According to LAK on r2SCAN geometries, a Zn atom (bonded to 4 O; 3.46 Å from the defect) at an O vacancy holding one H (charge -1; as H on metal; the missing O was bonded to 2 In and 1 Ga; nearest metals In at 2.0 Å, Ga at 2.2 Å, In at 2.3 Å, In at 3.4 Å and Ga at 3.6 Å) in amorphous indium gallium zinc oxide with an atomic ratio of In:Ga:Zn = 3:1:1 (remark: such values missed their lab check; a learned potential made the glass; metals trap two of the electrons, and in HSE06 such forms are almost never as stable as charge +1) has a C_Q(⁶⁷Zn) of 39.8 MHz.